rev-vdW-DF2 run on interstitial fluorine just below the silicon-terminated (111) surface of NiSi2, the most weakly bound atom of an adsorbed layer of 5.9 F atoms/nm² (3 per cell), with the others left on the surface, most stable site 2.58 to 5.16 Å deep finished: vibrational wavenumber of F in the frozen host (lowest of its three modes) = 166 cm^-1, vibrational wavenumber of F in the frozen host (intermediate mode of three) = 187 cm^-1, vibrational wavenumber of F in the frozen host (highest of its three modes) = 205 cm^-1